HSE06-D3(BJ)//r2SCAN+rVV10 run on otherwise clean GaAs(001) with the β2(2×4) reconstruction, reaction AsHC(CH3)3* → AsH* + H* + CH2C(CH3)2(g) (β-hydride elimination; the group's β H atom goes to a surface Ga atom that is two bonds from its site) at a threefold atom at the trench's edge and the dimer atom that it bears (Ga-AsHC(CH3)3 and As-H), lateral cell area of 2.55 nm² (remark: not checked against measurements; a lower path may exist; the reference surface relaxed to a lower form) finished: activation barrier = 2.81 eV, reverse barrier (from an intermediate) = 1.40 eV
r2SCAN+rVV10 run on Si0.5Ge0.5(100)-(2×1), with one Cl on each dimer atom, etch step Cl2(g) → Cl (held as an anion, near the surface but with no covalent bond to it) + Cl (on its neighbour Si and a further Ge), with the surface's Si-Ge parted (the first reaction of Cl2 near the Si-Si back bond of (*Ge)(*Si)SiCl2; once the site has reacted with 1 Cl2), 1.22 nm² cell (remark: this method missed its lab check on barriers; a higher saddle may lie on the way; another bond may react more easily; includes the strain of a crowded layer; one random arrangement of the alloy) finished: activation barrier (from the adsorbed state) = 0.68 eV, transition-state energy (relative to the separated reactants) = 0.47 eV, reverse barrier = 0.28 eV, overall barrier (largest rise from any state to a later one) = 0.68 eV
HSE06-D3(BJ)//r2SCAN+rVV10 run on Si(001)-(2×1):H surface, apart from the reacting sites, reaction Si4H10(g) → Si2H5* + Si2H5* (dissociative adsorption) at neighbouring atoms of two dimers in one row (bare Si and bare Si), lateral cell area of 2.36 nm² (remark: r2SCAN+rVV10 missed its lab check on barriers; a barrierless path may exist) finished: activation barrier (from the adsorbed state) = 0.40 eV, transition-state energy (relative to the separated reactants) = -0.63 eV, reverse barrier = 2.50 eV, overall barrier (largest rise from any state to a later one) = 0.40 eV
HSE06-D3(BJ)//r2SCAN+rVV10 run on SiO2(101) surface in the α-cristobalite phase with a silanol number of 4.9 OH/nm² (single silanols), etch step (*O)3Si(NH2) + HCl(g) → (*O)2SiCl(NH2) + *OH (HCl breaking the Si-O back bond), 1.63 nm² slab model (remark: r2SCAN+rVV10 missed its lab check on barriers; a higher saddle may lie on the way; a proton is already shared or passed in the adsorbed state) finished: activation barrier (from the adsorbed state) = 1.96 eV, overall barrier (largest rise from any state to a later one) = 1.96 eV
rev-vdW-DF2//r2SCAN+rVV10 run on Ge(111) whose top-layer Ge atoms each carry one Br, etch step (*Ge)2GeBr2 + H2O(g) → (*Ge)GeBr2(OH) + *GeH (H2O breaking the Ge-Ge back bond; once the site has reacted with 1 Br2), A = 1.25 nm² per surface cell (remark: r2SCAN+rVV10 missed its lab check on barriers; a barrierless path may exist; a higher saddle may lie on the way; an adsorbed atom starts beneath the surface; includes the strain of a crowded layer; other bonds change too; the saddle covers only a later part of the step) finished: activation barrier (from the start of the path) = 0.86 eV, transition-state energy (relative to the separated reactants) = -1.44 eV
rev-vdW-DF2//r2SCAN+rVV10 run on a-InGaZnO4 (6.9 OH/nm²), reaction OH* + aniline → NHPh* + H2O (surface group's replacement), lateral cell size 1.16 nm² (remark: not checked against measurements; a higher saddle may lie on the way; one patch of a glass that a learned potential made; the barrier may be largely the molecule's release from another site) finished: activation barrier (from the adsorbed state) = 0.57 eV, transition-state energy (relative to the separated reactants) = -0.47 eV, reverse barrier (from the adsorbed products) = 0.13 eV
HSE06-D3(BJ)//r2SCAN+rVV10 run on (0001) surface of GaN, hydrogen-terminated away from the reaction site, reaction NH3(g) + CH3* → NH2* + CH4(g) (exchange with a surface group; the molecule's H atom bonds to the surface group's C atom, and the rest of the molecule stays on the surface) at a surface Al atom next to Ga, 3/4 ML H, with an H-terminated Ga neighbour, 1.05 nm² supercell (remark: not checked against measurements) finished: activation barrier (from the adsorbed state) = 1.28 eV, transition-state energy (relative to the separated reactants) = -0.71 eV, reverse barrier (from the adsorbed products) = 0.66 eV
rev-vdW-DF2//r2SCAN+rVV10 run on adsorbate-free InN(10-10), reaction GaCl3(g) → GaCl2* + Cl* (dissociative adsorption; GaCl2 goes to the In atom and Cl to the N atom) at two top atoms that face each other across a trough (bare In and bare N), lateral cell area of 1.61 nm² (remark: r2SCAN+rVV10 missed its lab check on barriers; a carrier lies partly on the slab's underside) finished: activation barrier (from the adsorbed state) = 1.95 eV, transition-state energy (relative to the separated reactants) = -1.18 eV, reverse barrier = 0.08 eV
HSE06-D3(BJ)//r2SCAN+rVV10 run on AlN(10-10) with NH2 and H coadsorbed on all surface Al and N sites, respectively (one per site), reaction N-H* + Ti(OiPr)4 → N-Ti(OiPr)3* + iPrOH (first ligand exchange), lateral cell size 0.93 nm² (remark: r2SCAN+rVV10 missed its lab check on barriers; crowded by its periodic images) finished: activation barrier (from the adsorbed state) = 0.74 eV, transition-state energy (relative to the separated reactants) = -0.56 eV, reverse barrier (from the adsorbed products) = 0.16 eV
rev-vdW-DF2 on r2SCAN+rVV10 geometries run on Si4O5N2 in the amorphous state, reaction Si-O + H2 → Si-H + H-O of one molecule with one Si-O bond, at the bond with the lowest TS energy found (remark: barely checked against measurements; a learned potential made the glass; probably about 0.2 eV too low, to judge by coupled cluster on molecules) finished: activation barrier (from the molecule's lowest state beside the bond) = 0.83 eV
HSE06-D3(BJ)//r2SCAN+rVV10 with a CCSD(T) cluster correction run on Si(111):H, reaction Cl(g) + H* → HCl(g) (abstraction by a radical) at a surface Si atom, lateral cell size 1.15 nm² (remark: r2SCAN+rVV10 missed its lab check on barriers; a lower path may exist; a state is metallic, and so sensitive to the k-mesh; its electronic state is in doubt; other bonds change too; the surface has already gained unpaired spins) finished: activation barrier (from the adsorbed state) = 0.96 eV
HSE06-D3(BJ)//r2SCAN+rVV10 run on bare Si(001)-(2×1) surface, biaxial strain +3.0%, reaction Bi (second layer) + Si (top layer) → Bi (top layer) + Si (second layer) (direct exchange between the top two layers; the two bonded atoms swap places directly, with no adatom or vacancy to help), lateral cell area of 2.51 nm² (remark: not checked against measurements; a bare dimer is flat rather than buckled in some state; its electronic state is in doubt; on this stretched face a flat dimer may be lower) finished: activation barrier (from an intermediate) = 0.76 eV, reverse barrier = 1.85 eV
HSE06-D3(BJ)//r2SCAN+rVV10 run on pristine InAs(110) surface, etch step (*As)2(*AsF)InF → the surface without it + InF(g) (InF leaving; once the site has reacted with 1 F2), A = 1.57 nm² per surface cell (remark: not checked against measurements; a higher saddle may lie on the way; a spin crossing wasn't calculated; it's only for a move to another site; its electronic state is in doubt; the saddle may be that of another motion) finished: activation barrier = 1.64 eV, reverse barrier (from the adsorbed products) = 0.71 eV
ωB97M-V//r2SCAN+rVV10 run on β-Si3N4(0001) with 6.0 NH2 and 6.0 NH per nm², etch step (*N)2GeF2 + HF(g) → (*N)GeF3···*NH (HF adding across the Ge-N back bond; once the site has reacted with 1 HF; Ge in place of the reacting Si atom; the site also has a dative bond to *NH2), 1.50 nm² cell (remark: r2SCAN+rVV10 missed its lab check on barriers) finished: activation barrier (from the adsorbed state) = 0.73 eV, transition-state energy (relative to the separated reactants) = -0.01 eV, reverse barrier = 0.53 eV
rev-vdW-DF2 on r2SCAN+rVV10 geometries run on amorphous hydrogenated silicon with 10 at.% hydrogen content (simulated as H12Si108), reaction Si-H + CH3OH → Si-OCH3 + H2 of one molecule with one Si-H bond, cleaving one typical 1.5 Å bond, attacked Si center with r_Si–H = 1.50 Å and r_Si–Si = 2.33/2.35/2.48 Å, leaving H coordinated by 1 Si (remark: barely checked against measurements; a learned potential made the glass; other bonds change too; probably about 0.2 eV too low, to judge by coupled cluster on molecules; the highest of 2 saddles) finished: activation barrier (from the molecule's lowest state beside the bond) = 2.18 eV
HSE06-D3(BJ)//r2SCAN+rVV10 run on hydroxylated β-Ga2O3(010), with 5.8 terminal OH and 5.8 bridging OH per nm², reaction O-H* + Sn(OMe)4 → O-Sn(OMe)3* + MeOH (first ligand exchange), 1.37 nm² cell (remark: r2SCAN+rVV10 missed its lab check on barriers; a higher saddle may lie on the way; other bonds change too) finished: activation barrier (from the adsorbed state) = 1.47 eV
RPBE//r2SCAN+rVV10 run on unpassivated Al(111) surface, reaction Co(C5H5)(CO)* → Co(C5H5)* + CO* (further dissociation; following CoCp(CO)2 → Co(C5H5)(CO)* + CO*; the grafted Co is bonded to three Al of the surface), lateral cell area of 1.10 nm² (remark: not checked against measurements) finished: activation barrier = 0.64 eV, reverse barrier = 0.23 eV
ωB97M-V//r2SCAN+rVV10 run on 3C-SiC(001) 2×1 covered by H, reaction SiH3(g) + H* → SiH4(g) (abstraction by a radical) at a surface Si atom, lateral cell area of 1.52 nm² (remark: r2SCAN+rVV10 missed its lab check on barriers; a barrierless path may exist) finished: activation barrier (from the adsorbed state) = 0.36 eV, transition-state energy (relative to the separated reactants) = 0.08 eV, reverse barrier (from the adsorbed products) = 0.47 eV, overall barrier (largest rise from any state to a later one, desorption included) = 0.36 eV
r2SCAN on r2SCAN+rVV10 geometries run on GeS2 in the amorphous state, reaction S-S + NH3 → S-NH2 + H-S of one molecule with one S-S bond, at one 2.05 Å bond picked for a low transition state and for a low product, with the attacked S bonded to 1 S and 1 Ge, and the leaving S to 1 S and 1 Ge at an angle of 104° to the bond (remark: barely checked against measurements; a learned potential made the glass; other bonds change too; probably about 0.2 eV too low, to judge by coupled cluster on molecules; includes the molecule's move from another atom, where it may react more easily) finished: activation barrier (from the molecule's lowest state beside the bond) = 2.01 eV
ωB97M-V//r2SCAN+rVV10 run on hydroxylated m-HfO2(-111) (2.3 terminal OH, 2.3 bridging OH and 2.3 H2O per nm²), reaction O-H* + Ti(OiPr)4 → O-Ti(OiPr)3* + iPrOH (first ligand exchange), lateral cell area of 1.31 nm² (remark: r2SCAN+rVV10 missed its lab check on barriers; a higher saddle may lie on the way) finished: activation barrier (from the adsorbed state) = 0.76 eV, transition-state energy (relative to the separated reactants) = -1.67 eV, reverse barrier (from the adsorbed products) = 0.36 eV
RPBE//r2SCAN+rVV10 run on LiF(100), ligand transfer F* + Al(C2H5)3 → C2H5* + AlF(C2H5)2, which hands C2H5 to a top Li atom (originally bonded to 5 F), 1.18 nm² cell (remark: r2SCAN+rVV10 missed its lab check on barriers; a higher saddle may lie on the way; a lower path may exist; the saddle covers only part of the step) finished: activation barrier (from the adsorbed state) = 2.04 eV, transition-state energy (relative to the separated reactants) = 2.09 eV, reverse barrier (from an intermediate) = 1.33 eV, overall barrier (largest rise from any state to a later one, desorption included) = 2.09 eV
r2SCAN+rVV10 run on unpassivated Au(111) surface, reaction SiH4 → SiH3* + H* (dissociative adsorption), lateral cell area of 1.16 nm² (remark: this method missed its lab check on barriers) finished: activation barrier (from the adsorbed state) = 0.35 eV, transition-state energy (relative to the separated reactants) = 0.03 eV, reverse barrier = 0.40 eV, overall barrier (largest rise from any state to a later one) = 0.35 eV
RPBE//r2SCAN+rVV10 run on unpassivated W(110) surface, reaction Cu(acac)2 → Cu(acac)* + acac* (dissociative adsorption), lateral cell area of 1.13 nm² (remark: r2SCAN+rVV10 missed its lab check on barriers; a higher saddle may lie on the way; a lower path may exist; crowded by its periodic images; the saddle covers only a later part of the step) finished: activation barrier (from the adsorbed state) = -0.06 eV, transition-state energy (relative to the separated reactants) = -1.33 eV, overall barrier (largest rise from any state to a later one) = 0.00 eV
ωB97M-V//r2SCAN+rVV10 run on pristine GaP(110) surface, etch step *GaF + HF(g) → *GaF-F + H (on 1 P) (HF splitting its H-F bond; once the site has reacted with 1 HF), A = 1.25 nm² per surface cell (remark: not checked against measurements) finished: activation barrier (from the adsorbed state) = 1.60 eV, transition-state energy (relative to the separated reactants) = 0.61 eV